Relaxed structures from a DFT study of interstitial H in amorphous In-Mg oxide (In:Mg = 5:1)

They can include metastable forms and reference structures, such as a clean host or a free molecule. Learned potentials proposed many of the starting structures, and made any amorphous part.

A periodic cell (HIn50Mg10O85, charge +1), relaxed in r2SCAN:
146
Lattice="12.3661 0 0 0 12.3661 0 0 0 12.3661" pbc="T T T"
In 11.577 4.174 0.076
In 6.732 11.248 0.178
O 4.289 3.046 0.422
O 11.761 6.211 0.419
In 5.012 5.26 0.516
O 9.676 3.452 0.728
O 11.188 12.143 0.685
O 2.033 1.169 0.866
Mg 9.392 1.18 1.139
In 10.962 8.05 1.074
O 8.609 11.564 1.139
In 2.299 3.3 1.17
O 3.772 8.675 1.318
In 1.712 9.378 1.304
O 6.74 4.199 1.365
In 5.889 2.149 1.742
O 1.583 7.002 1.715
O 8.968 8.388 1.744
O 0.277 3.749 1.85
Mg 6.93 7.98 1.755
O 6.512 9.912 1.802
O 4.618 0.354 2.05
O 3.409 4.99 2.051
O 12.1 9.671 2.09
O 5.595 6.615 2.215
In 4.59 10.402 2.276
O 7.846 1.732 2.372
O 2.547 10.843 2.598
In 0.239 5.71 2.732
In 3.481 7.102 2.66
In 11.525 11.611 2.7
In 8.291 10.25 2.849
In 2.614 0.578 2.901
O 10.394 1.686 2.951
In 9.361 3.596 2.977
O 11.317 7.252 3.072
O 8.6 5.548 3.179
O 2.317 2.64 3.273
In 6.562 5.212 3.365
O 0.533 0.519 3.502
In 12.322 2.529 3.569
O 5.411 3.353 3.619
O 1.972 8.398 3.829
O 9.813 11.314 3.785
In 9.366 7.405 3.945
O 11.211 4.361 4.027
O 7.532 8.522 3.983
Mg 12.28 8.891 4.008
In 3.397 4.232 4.083
In 8.641 0.783 4.161
O 4.7 10.086 4.388
O 7.077 11.566 4.353
O 1.508 5.306 4.474
O 4.031 6.365 4.617
Mg 2.591 10.196 4.57
O 8.38 2.982 4.835
O 10.505 8.917 4.939
O 3.019 12.338 4.919
O 0.619 10.605 5.076
In 5.057 12.077 5.21
Mg 1.072 0.279 5.44
O 6.717 5.226 5.529
In 2.256 7.239 5.508
In 6.533 9.632 5.48
In 6.207 3.106 5.6
O 0.529 2.422 5.654
In 12.3 4.81 5.835
Mg 9.921 10.597 5.807
O 9.467 0.235 6.055
O 4.211 3.988 6.091
O 9.266 6.726 6.052
O 0.199 7.041 6.202
O 6.144 1.169 6.263
In 8.823 4.632 6.283
O 2.642 9.215 6.399
In 4.983 6.113 6.504
Mg 10.82 7.948 6.6
O 5.86 8.085 6.87
O 8.214 9.727 6.861
O 10.717 4.068 7.064
In 0.897 10.222 7.149
O 5.331 11.013 7.119
O 0.427 0.066 7.329
In 8.308 1.258 7.329
In 11.801 2.219 7.381
O 7.587 3.194 7.375
O 11.102 9.971 7.442
In 2.856 3.308 7.485
O 3.054 6.744 7.481
In 7.838 7.544 7.467
O 1.145 4.604 7.601
O 3.42 1.363 7.678
In 4.123 9.453 7.865
Mg 5.283 0.65 8.022
In 0.916 6.918 8.184
O 8.275 5.605 8.283
O 10.268 1.32 8.506
O 5.484 5.752 8.491
O 11.096 7.094 8.56
O 2.631 10.845 8.632
Mg 11.326 11.899 8.604
O 7.322 0.085 8.796
In 1.995 0.47 8.942
O 0.692 8.918 8.909
In 8.123 10.497 8.861
O 0.771 2.276 9.05
In 6.779 4.244 9.072
O 8.637 8.402 9.227
O 5.8 2.23 9.308
O 3.274 4.097 9.445
In 9.949 5.655 9.482
In 10.966 9.013 9.483
In 3.798 6.341 9.586
O 10.047 10.949 9.686
In 1.113 4.194 9.793
O 3.892 8.575 9.825
O 1.584 6.246 9.968
O 0.391 11.809 10.066
In 10.232 2.277 10.347
O 8.365 3.271 10.311
O 11.239 4.22 10.254
In 1.966 9.812 10.369
In 7.291 1.347 10.528
O 3.26 1.066 10.585
H 0.211 2.113 10.631
In 4.377 2.847 10.704
O 7.767 10.328 10.995
O 6.019 4.465 11.089
O 8.968 6.118 11.277
In 8.247 8.139 11.315
O 9.133 0.878 11.461
O 12.04 2.021 11.467
O 10.308 8.958 11.586
O 3.774 6.51 11.721
Mg 4.676 8.52 11.835
O 1.078 8.563 11.815
In 9.767 11.111 11.77
O 1.38 4.318 11.881
In 0.6 0.133 12.039
In 8.02 4.468 12.108
In 1.542 6.527 12.067
O 2.092 11.008 12.142
O 6.093 0.916 12.162
O 6.476 7.733 12.189
O 4.801 10.634 12.156
In 3.754 0.064 12.315

A periodic cell (HIn50Mg10O85, charge +1), relaxed in HSE06:
146
Lattice="12.3661 0 0 0 12.3661 0 0 0 12.3661" pbc="T T T"
In 11.576 4.193 0.084
In 6.711 11.224 0.152
O 4.287 3.05 0.417
O 11.766 6.235 0.383
In 5 5.234 0.512
O 9.67 3.511 0.743
O 11.18 12.1 0.683
O 2.026 1.176 0.866
Mg 9.361 1.163 1.148
In 10.94 8.04 1.074
O 8.584 11.546 1.112
In 2.293 3.294 1.173
O 6.737 4.192 1.343
O 3.781 8.671 1.346
In 1.728 9.373 1.304
In 5.887 2.137 1.731
O 1.593 6.983 1.714
Mg 6.92 7.991 1.727
O 8.967 8.387 1.767
O 6.493 9.922 1.799
O 0.28 3.763 1.853
O 4.594 0.349 2.026
O 3.412 4.981 2.053
O 12.111 9.645 2.077
O 5.604 6.604 2.192
In 4.587 10.4 2.307
O 7.823 1.707 2.379
O 2.553 10.828 2.611
In 0.253 5.709 2.741
In 3.482 7.088 2.661
In 11.517 11.574 2.686
In 8.266 10.261 2.841
In 2.6 0.566 2.903
O 10.37 1.701 2.934
In 9.377 3.609 2.984
O 11.311 7.233 3.06
O 8.6 5.547 3.192
O 2.318 2.631 3.267
In 6.569 5.203 3.336
O 0.516 0.497 3.458
In 12.298 2.508 3.551
O 5.42 3.359 3.598
O 9.803 11.309 3.76
In 9.359 7.417 3.933
O 1.965 8.377 3.859
O 11.227 4.359 4.02
O 7.542 8.551 3.992
Mg 12.285 8.881 3.993
In 3.4 4.219 4.071
In 8.626 0.776 4.157
O 7.055 11.563 4.346
O 4.693 10.094 4.415
O 1.511 5.297 4.48
O 4.023 6.364 4.613
Mg 2.579 10.186 4.589
O 8.39 2.989 4.831
O 10.519 8.903 4.929
O 3.008 12.341 4.917
O 0.618 10.598 5.083
In 5.038 12.08 5.235
Mg 1.03 0.278 5.431
O 6.719 5.219 5.502
In 2.255 7.221 5.524
In 6.531 9.641 5.479
O 0.429 2.317 5.613
In 6.234 3.106 5.566
In 12.302 4.815 5.821
Mg 9.911 10.581 5.799
O 9.415 0.207 6.04
O 9.255 6.739 6.048
O 4.237 3.984 6.056
O 6.119 1.189 6.24
In 8.818 4.65 6.282
O 0.208 6.99 6.254
In 5 6.112 6.479
O 2.626 9.195 6.453
Mg 10.829 7.938 6.59
O 5.878 8.07 6.858
O 8.2 9.74 6.86
O 10.718 4.119 7.047
O 5.335 11.024 7.134
In 0.884 10.241 7.153
In 8.373 1.301 7.333
O 0.487 0.036 7.363
In 11.899 2.345 7.443
O 7.599 3.204 7.369
O 11.098 9.941 7.423
In 2.962 3.332 7.502
O 2.991 6.635 7.465
In 7.852 7.567 7.455
O 1.11 4.349 7.572
O 3.444 1.38 7.719
In 4.12 9.499 7.891
Mg 5.32 0.686 8.016
In 0.91 6.992 8.224
O 8.273 5.627 8.29
O 10.322 1.384 8.486
O 5.444 5.695 8.458
O 11.096 7.112 8.585
Mg 11.37 11.968 8.639
O 2.659 10.857 8.687
O 7.368 0.129 8.779
In 8.141 10.537 8.835
O 0.673 8.963 8.932
In 2.022 0.477 8.965
In 6.789 4.25 9.072
O 0.731 2.216 9.191
O 8.638 8.438 9.207
O 5.82 2.243 9.321
O 3.279 4.082 9.47
In 9.951 5.666 9.485
In 10.936 9.042 9.457
In 3.799 6.335 9.573
O 10.062 10.984 9.666
In 1.131 4.163 9.8
O 3.9 8.542 9.789
O 1.575 6.209 9.945
O 0.415 11.808 10.104
In 10.235 2.292 10.349
O 8.366 3.27 10.317
O 11.232 4.229 10.255
In 1.946 9.857 10.388
In 7.303 1.349 10.532
O 3.294 1.056 10.605
H 0.174 2.116 10.689
In 4.396 2.832 10.711
O 7.769 10.362 10.958
O 6.028 4.476 11.083
O 8.942 6.134 11.254
In 8.242 8.159 11.273
O 9.144 0.893 11.459
O 11.996 2.036 11.525
O 10.292 8.972 11.577
O 3.78 6.492 11.708
O 1.169 8.55 11.81
Mg 4.662 8.516 11.835
In 9.752 11.12 11.754
O 1.377 4.322 11.886
In 0.583 0.15 12.063
In 8.02 4.481 12.101
In 1.551 6.517 12.061
O 4.784 10.626 12.134
O 6.117 0.905 12.158
O 6.487 7.796 12.165
O 2.066 11.02 12.176
In 3.737 0.044 12.327

A periodic cell (HIn50Mg10O85, charge +1), relaxed in r2SCAN:
146
Lattice="12.3661 0 0 0 12.3661 0 0 0 12.3661" pbc="T T T"
In 11.621 4.106 0.132
In 6.799 11.307 0.199
O 11.791 6.168 0.426
O 4.358 3.056 0.46
In 5.052 5.254 0.546
O 9.683 3.517 0.843
O 11.253 12.18 0.752
O 2.224 1.18 0.934
In 11.113 8.112 0.921
Mg 9.532 1.239 1.149
O 8.683 11.618 1.126
In 2.382 3.335 1.234
O 3.776 8.655 1.303
O 6.784 4.245 1.4
O 9.023 8.456 1.38
In 1.748 9.418 1.366
O 1.609 7.023 1.746
Mg 6.972 7.993 1.72
In 5.981 2.186 1.791
O 6.595 9.944 1.81
O 0.357 3.754 1.917
O 3.478 5.002 2.123
O 12.149 9.696 2.139
O 5.627 6.656 2.241
In 4.643 10.363 2.215
O 7.96 1.776 2.419
O 4.897 0.425 2.584
O 2.666 10.88 2.629
In 0.245 5.727 2.71
In 3.499 7.102 2.694
In 8.474 10.209 2.711
In 11.655 11.648 2.749
In 2.716 0.609 2.971
O 10.499 1.678 3.032
In 9.371 3.544 3.046
O 11.321 7.285 2.985
O 2.38 2.664 3.333
O 8.598 5.463 3.333
In 6.536 5.236 3.414
O 0.642 0.554 3.571
In 0.047 2.571 3.645
O 5.449 3.361 3.684
O 7.661 8.437 3.766
O 9.908 11.288 3.772
In 9.449 7.297 3.947
O 2.081 8.442 3.86
O 11.237 4.393 4.049
Mg 12.318 8.901 4.028
In 8.798 0.739 4.183
In 3.401 4.267 4.16
O 7.285 11.503 4.348
O 4.824 10.13 4.393
O 1.521 5.394 4.482
Mg 2.696 10.253 4.632
O 4.071 6.368 4.666
In 5.277 12.25 4.698
O 10.493 8.88 4.884
O 8.444 2.809 4.987
O 3.156 12.326 4.97
O 0.693 10.584 5.087
In 6.587 9.449 5.273
Mg 1.21 0.32 5.513
O 6.702 5.175 5.571
In 2.316 7.319 5.574
O 0.657 2.456 5.709
In 6.137 3.062 5.682
Mg 9.738 10.488 5.721
In 12.289 4.994 5.821
O 9.244 6.735 6.045
O 9.587 0.098 6.209
O 4.154 3.957 6.171
O 0.227 7.181 6.209
O 6.119 1.047 6.271
In 8.764 4.644 6.292
O 2.734 9.3 6.465
In 4.961 6.08 6.574
Mg 10.798 7.957 6.571
O 5.882 8.037 6.772
O 8.085 9.694 6.76
O 10.693 4.228 7.014
In 0.878 10.22 7.168
O 0.402 0.01 7.309
In 8.314 1.315 7.257
O 10.973 9.979 7.334
In 11.822 2.468 7.37
O 7.497 3.204 7.403
In 2.691 3.261 7.509
O 3.028 6.781 7.528
In 7.82 7.527 7.47
O 1.048 4.718 7.62
O 3.32 1.315 7.67
Mg 10.913 12.003 7.878
Mg 5.124 0.637 8.024
In 4.027 9.449 8.099
O 5.479 10.954 8.121
O 8.27 5.612 8.295
In 0.83 6.913 8.252
O 10.284 1.533 8.391
O 5.484 5.737 8.541
O 10.974 7.15 8.505
O 0.916 2.37 8.844
In 7.378 10.412 8.767
O 2.492 10.801 8.767
O 7.777 0.13 8.892
In 1.866 0.46 8.949
O 0.517 8.948 8.91
In 6.804 4.248 9.126
O 8.474 8.562 9.208
In 10.708 9.137 9.294
O 5.807 2.13 9.352
H 9.22 11.788 9.425
O 3.259 4.088 9.455
In 9.957 5.644 9.488
In 3.765 6.3 9.617
O 10.073 11.301 9.577
In 1.105 4.121 9.929
O 3.955 8.448 9.911
O 1.548 6.229 10.014
O 11.286 4.268 10.231
O 0.372 11.863 10.214
In 10.403 2.245 10.34
O 8.458 3.297 10.333
In 1.504 9.987 10.479
O 3.164 1.142 10.574
In 7.363 1.393 10.568
In 4.391 2.859 10.72
O 7.79 10.444 10.964
O 6.062 4.426 11.119
O 8.965 6.19 11.259
In 8.291 8.241 11.394
O 10.369 9.125 11.41
O 9.205 0.929 11.493
O 11.986 2.184 11.661
O 3.774 6.458 11.773
Mg 4.648 8.436 11.821
In 9.864 11.21 11.753
O 1.482 4.346 11.967
O 0.884 8.576 11.954
In 0.61 0.405 12.078
In 8.093 4.498 12.132
In 1.554 6.54 12.097
In 3.692 0.028 12.179
O 6.11 0.944 12.223
O 6.475 7.777 12.174
O 2.01 11.051 12.241
O 4.816 10.713 12.325

A periodic cell (HIn50Mg10O85, charge +1), relaxed in HSE06:
146
Lattice="12.3661 0 0 0 12.3661 0 0 0 12.3661" pbc="T T T"
O 4.79 10.762 -0.001
In 11.607 4.126 0.148
In 6.779 11.318 0.187
O 11.793 6.188 0.411
O 4.347 3.056 0.457
In 5.035 5.224 0.549
O 9.671 3.561 0.85
O 11.232 12.162 0.754
O 2.201 1.188 0.944
In 11.096 8.106 0.936
Mg 9.514 1.234 1.148
O 8.663 11.622 1.104
In 2.373 3.334 1.245
O 3.78 8.645 1.304
O 6.775 4.243 1.382
O 9.028 8.479 1.364
In 1.758 9.412 1.363
O 1.615 7.017 1.744
Mg 6.969 8.002 1.714
In 5.988 2.179 1.787
O 6.585 9.954 1.798
O 0.352 3.762 1.925
O 3.474 4.995 2.129
O 12.161 9.675 2.133
O 5.63 6.647 2.236
In 4.641 10.354 2.217
O 7.961 1.786 2.424
O 4.886 0.449 2.604
O 2.679 10.87 2.628
In 0.258 5.727 2.712
In 3.499 7.092 2.696
In 8.455 10.232 2.696
In 11.651 11.621 2.733
In 2.708 0.603 2.983
O 10.488 1.692 3.024
In 9.374 3.547 3.049
O 11.313 7.267 2.986
O 2.371 2.66 3.336
O 8.598 5.462 3.343
In 6.543 5.223 3.392
O 0.629 0.531 3.541
In 0.032 2.555 3.647
O 5.456 3.369 3.673
O 7.682 8.458 3.75
O 9.906 11.286 3.752
O 2.105 8.426 3.885
O 11.247 4.392 4.044
In 9.447 7.3 3.954
Mg 12.325 8.896 4.026
In 8.803 0.741 4.177
In 3.398 4.258 4.159
O 7.289 11.515 4.331
O 4.843 10.136 4.396
O 1.517 5.398 4.479
Mg 2.702 10.25 4.647
O 4.06 6.354 4.667
In 5.275 12.25 4.688
O 10.503 8.873 4.884
O 8.453 2.804 4.988
O 3.148 12.315 4.968
O 0.699 10.553 5.089
In 6.597 9.437 5.26
Mg 1.176 0.298 5.508
O 6.706 5.149 5.548
In 2.332 7.32 5.595
O 0.574 2.351 5.694
In 6.15 3.054 5.661
Mg 9.734 10.485 5.719
In 12.277 5.034 5.794
O 9.24 6.745 6.045
O 9.587 0.098 6.199
O 6.102 1.054 6.246
O 4.155 3.937 6.154
O 0.237 7.175 6.237
In 8.749 4.654 6.291
O 2.747 9.308 6.521
In 4.979 6.063 6.551
Mg 10.804 7.96 6.571
O 5.939 7.979 6.713
O 8.068 9.711 6.758
O 10.684 4.287 6.986
In 0.871 10.196 7.167
In 8.359 1.336 7.253
O 10.965 9.973 7.33
O 0.461 12.293 7.335
In 11.859 2.596 7.402
O 7.508 3.199 7.396
In 2.737 3.277 7.541
O 2.994 6.718 7.517
In 7.839 7.54 7.468
O 1.023 4.63 7.582
O 3.328 1.332 7.701
Mg 10.945 12.031 7.862
Mg 5.139 0.66 8.013
O 5.481 10.975 8.145
In 4.008 9.51 8.172
O 8.266 5.621 8.3
In 0.822 6.909 8.268
O 10.332 1.573 8.369
O 5.451 5.655 8.504
O 10.97 7.155 8.518
In 7.382 10.44 8.756
O 7.807 0.149 8.876
O 0.907 2.353 8.891
O 0.503 8.955 8.912
O 2.502 10.797 8.889
In 1.875 0.459 8.956
In 6.812 4.236 9.121
O 8.465 8.586 9.2
In 10.684 9.145 9.277
O 5.824 2.129 9.36
H 9.244 11.798 9.398
O 3.254 4.068 9.486
In 9.949 5.656 9.495
In 3.779 6.274 9.599
O 10.089 11.313 9.563
O 4.093 8.375 9.872
In 1.113 4.098 9.962
O 1.551 6.202 10.003
O 11.284 4.277 10.22
O 0.36 11.919 10.243
In 10.412 2.255 10.329
O 8.463 3.297 10.336
In 1.392 10.038 10.512
O 3.18 1.141 10.584
In 7.386 1.394 10.56
In 4.414 2.838 10.729
O 7.779 10.468 10.952
O 6.066 4.426 11.111
O 8.951 6.198 11.251
In 8.295 8.257 11.386
O 10.368 9.143 11.395
O 9.228 0.938 11.478
O 11.953 2.211 11.687
In 9.841 11.22 11.738
O 3.774 6.431 11.764
Mg 4.656 8.369 11.815
O 0.921 8.57 11.946
O 1.467 4.354 11.986
In 0.568 0.442 12.107
In 8.084 4.506 12.123
In 1.555 6.539 12.092
In 3.614 0.009 12.181
O 6.172 0.971 12.226
O 6.495 7.8 12.174
O 1.94 11.066 12.274

A periodic cell (HIn50Mg10O85, charge -1), relaxed in r2SCAN:
146
Lattice="12.3661 0 0 0 12.3661 0 0 0 12.3661" pbc="T T T"
In 11.621 4.055 0.097
In 6.744 11.303 0.207
O 4.242 2.687 0.423
In 5.185 5.637 0.445
O 11.746 6.115 0.47
O 11.218 0.085 0.773
O 9.677 3.417 0.837
In 10.949 8.087 0.834
O 1.986 1.188 0.917
Mg 9.467 1.27 1.16
In 2.379 3.335 1.178
In 1.679 9.468 1.246
O 8.617 11.698 1.187
O 8.877 8.5 1.261
O 3.718 8.705 1.295
O 6.614 4.255 1.4
O 1.566 6.998 1.69
In 5.862 2.173 1.774
Mg 6.929 8.034 1.809
O 6.519 9.958 1.805
O 0.342 3.751 1.874
O 3.554 5.01 1.979
O 4.646 0.337 2.11
O 12.112 9.714 2.093
In 4.58 10.428 2.244
O 7.845 1.813 2.411
O 5.597 6.729 2.359
O 2.546 10.862 2.592
In 0.151 5.757 2.66
In 3.432 7.118 2.654
In 11.566 11.664 2.666
In 8.364 10.291 2.76
In 2.632 0.596 2.912
O 11.207 7.336 2.912
O 10.389 1.732 3.078
In 9.336 3.617 3.071
O 8.538 5.568 3.162
O 2.384 2.659 3.275
In 6.503 5.218 3.416
O 0.558 0.55 3.53
In 12.352 2.561 3.558
O 5.403 3.356 3.689
O 1.966 8.394 3.812
O 7.659 8.532 3.826
O 9.858 11.315 3.779
O 11.197 4.445 3.975
In 9.401 7.325 4.002
Mg 12.258 8.909 3.961
In 3.393 4.27 4.082
In 8.653 0.791 4.171
O 1.481 5.341 4.398
O 4.746 10.058 4.364
O 7.121 11.537 4.372
Mg 2.6 10.186 4.54
O 3.992 6.357 4.633
O 8.344 2.988 4.916
O 10.501 8.895 4.929
O 3.047 12.301 4.919
O 0.63 10.597 5.046
In 5.083 12.031 5.243
Mg 1.108 0.257 5.421
In 6.608 9.575 5.407
In 2.224 7.249 5.509
O 0.607 2.464 5.609
O 6.681 5.229 5.592
In 6.166 3.116 5.679
In 12.307 4.818 5.795
Mg 9.911 10.587 5.794
O 9.478 0.24 6.07
O 4.137 3.984 6.136
O 9.205 6.699 6.061
O 0.172 7.086 6.144
O 6.164 1.151 6.285
In 8.821 4.611 6.418
O 2.651 9.228 6.356
In 4.92 6.083 6.539
Mg 10.769 7.952 6.601
O 5.83 8.067 6.758
O 8.242 9.666 6.835
O 10.729 3.933 6.89
In 0.893 10.207 7.114
In 11.739 2.113 7.236
O 5.321 11.011 7.158
O 0.355 0.059 7.26
In 8.276 1.242 7.338
O 11.118 9.99 7.42
O 7.55 3.191 7.457
In 2.701 3.259 7.481
O 3.059 6.813 7.504
In 7.728 7.443 7.511
O 3.431 1.334 7.639
O 1.112 4.748 7.555
In 4.099 9.445 7.845
Mg 5.263 0.657 8.046
In 0.823 6.84 8.167
O 8.387 5.592 8.395
O 11.008 7.145 8.431
O 10.243 1.317 8.498
O 5.508 5.795 8.531
O 2.564 10.861 8.577
Mg 11.254 11.876 8.574
O 0.918 2.37 8.675
O 7.319 0.028 8.804
In 1.959 0.493 8.899
O 0.739 8.884 8.876
In 8.052 10.414 8.899
In 6.834 4.303 9.178
O 5.797 2.208 9.347
O 8.063 8.368 9.308
O 3.209 4.097 9.424
In 11.073 9.025 9.466
In 3.712 6.313 9.562
O 10.008 10.84 9.671
In 9.936 6.031 9.845
O 3.842 8.641 9.823
In 1.006 4.066 9.872
O 1.486 6.181 9.963
O 0.323 11.884 10.014
In 10.318 2.349 10.304
O 11.177 4.389 10.257
O 8.347 3.212 10.377
In 1.931 9.87 10.356
In 7.326 1.313 10.514
O 3.176 1.104 10.562
In 4.348 2.887 10.7
O 5.906 4.428 11.134
O 10.301 7.923 11.053
O 7.849 10.318 11.129
O 9.204 0.89 11.416
O 12.065 2.237 11.4
O 8.526 6 11.362
In 8.123 8.113 11.45
O 3.704 6.587 11.667
O 1.008 8.579 11.798
Mg 4.578 8.606 11.803
In 9.821 11.229 11.814
In 0.556 0.377 11.94
O 1.471 4.339 11.908
In 1.504 6.522 12.044
O 2.014 11.1 12.092
O 6.183 0.933 12.188
In 7.983 4.265 12.219
H 10.976 9.93 12.189
O 4.771 10.725 12.188
In 3.724 0.192 12.339
O 6.266 7.651 12.278

A periodic cell (HIn50Mg10O85, charge -1), relaxed in HSE06:
146
Lattice="12.3661 0 0 0 12.3661 0 0 0 12.3661" pbc="T T T"
In 11.615 4.06 0.112
In 6.729 11.294 0.193
O 4.254 2.735 0.424
In 5.183 5.617 0.445
O 11.754 6.116 0.471
O 11.21 0.067 0.789
In 10.927 8.062 0.832
O 1.994 1.187 0.9
O 9.668 3.433 0.851
Mg 9.456 1.264 1.163
In 2.383 3.335 1.18
O 8.873 8.505 1.235
In 1.686 9.471 1.245
O 8.6 11.688 1.169
O 3.72 8.703 1.32
O 6.625 4.25 1.386
O 1.573 6.978 1.699
In 5.861 2.166 1.756
Mg 6.922 8.036 1.788
O 6.51 9.963 1.804
O 0.349 3.751 1.879
O 3.554 5.012 1.985
O 4.625 0.334 2.063
O 12.125 9.708 2.088
O 5.605 6.716 2.348
In 4.582 10.429 2.262
O 7.827 1.79 2.42
O 2.554 10.86 2.59
In 0.157 5.754 2.666
In 3.431 7.109 2.66
In 8.361 10.292 2.735
In 11.569 11.647 2.669
In 2.635 0.596 2.907
O 11.197 7.324 2.904
O 10.375 1.738 3.08
In 9.342 3.616 3.082
O 8.541 5.557 3.18
O 2.399 2.654 3.263
In 6.511 5.208 3.399
O 0.558 0.546 3.514
In 12.338 2.552 3.548
O 5.407 3.364 3.679
O 1.967 8.387 3.83
O 7.686 8.534 3.8
O 9.852 11.305 3.76
O 11.209 4.442 3.967
In 9.408 7.314 4.008
Mg 12.262 8.906 3.955
In 3.394 4.267 4.08
In 8.644 0.779 4.164
O 1.483 5.337 4.398
O 4.755 10.06 4.383
O 7.11 11.518 4.383
Mg 2.593 10.185 4.547
O 3.981 6.359 4.634
O 8.343 2.992 4.913
O 10.509 8.881 4.931
O 3.058 12.303 4.908
O 0.635 10.601 5.055
In 5.08 12.01 5.293
Mg 1.106 0.261 5.415
In 6.629 9.546 5.368
In 2.228 7.25 5.521
O 0.571 2.453 5.59
O 6.672 5.218 5.575
In 6.171 3.119 5.661
In 12.322 4.803 5.788
Mg 9.896 10.575 5.793
O 9.434 0.229 6.057
O 4.135 3.984 6.127
O 9.203 6.695 6.061
O 0.187 7.067 6.16
O 6.143 1.166 6.286
In 8.822 4.608 6.423
O 2.641 9.235 6.38
In 4.932 6.088 6.529
Mg 10.787 7.936 6.595
O 5.869 8.052 6.727
O 8.226 9.675 6.829
O 10.736 3.941 6.87
In 0.878 10.221 7.12
O 5.276 11.056 7.221
O 0.355 0.071 7.262
In 8.272 1.249 7.332
In 11.762 2.138 7.254
O 11.118 9.986 7.414
O 7.556 3.194 7.452
In 2.732 3.29 7.514
O 3.058 6.797 7.499
In 7.747 7.46 7.506
O 1.12 4.737 7.552
O 3.412 1.36 7.661
In 4.065 9.499 7.869
Mg 5.245 0.696 8.058
In 0.825 6.837 8.174
O 8.381 5.603 8.396
O 11.008 7.14 8.433
O 10.252 1.344 8.488
O 5.485 5.766 8.52
O 2.516 10.871 8.598
Mg 11.258 11.902 8.588
O 0.918 2.386 8.702
O 7.351 0.041 8.806
In 1.954 0.511 8.921
O 0.721 8.884 8.885
In 8.061 10.429 8.892
In 6.838 4.303 9.175
O 8.063 8.389 9.297
O 5.814 2.219 9.355
In 11.055 9.022 9.448
O 3.212 4.091 9.457
In 3.715 6.308 9.556
O 10.013 10.838 9.663
In 9.94 6.026 9.842
O 3.832 8.651 9.815
In 1.007 4.077 9.886
O 1.495 6.179 9.963
O 0.306 11.958 10.027
In 10.32 2.348 10.306
O 11.178 4.391 10.264
O 8.352 3.209 10.385
In 1.932 9.845 10.36
In 7.339 1.315 10.515
O 3.233 1.083 10.555
In 4.37 2.877 10.711
O 10.302 7.93 11.043
O 5.923 4.435 11.128
O 7.846 10.325 11.12
O 9.212 0.887 11.409
O 12.029 2.244 11.441
O 8.544 6.006 11.36
In 8.121 8.115 11.431
O 3.718 6.578 11.658
O 1.063 8.562 11.808
Mg 4.575 8.595 11.817
In 9.807 11.225 11.809
O 1.463 4.341 11.916
In 0.53 0.387 11.959
In 1.519 6.512 12.054
O 1.987 11.096 12.079
O 6.2 0.926 12.177
In 7.992 4.278 12.212
H 10.979 9.933 12.177
O 4.764 10.71 12.187
In 3.696 0.15 12.328
O 6.274 7.656 12.264
